DFT results

When ordered HfZr0.5Ti0.5N (010) (space group Amm2) (7.5 Å thick film) is calculated with DFT (r2SCAN), the average DOS within approximately ±0.2 eV of the Fermi level is 0.736 states/eV per atom.